Computed values

hexagonal InTi4N3 (space group P63/mmc, No. 194); PBEsol; transport spin polarisation P_t (negative for minority spin): 0.0 %
tetragonal SrPtSiN (space group P4/nmm, No. 129); r2SCAN; transport spin polarisation P_t (negative for minority spin): 0.0 %